Simulation summary

Ti$_2$TaW$_3$ (Cmmm, #65) by PET-OMAD-S (machine-learned potential) → V/N 15.9 Å3/atom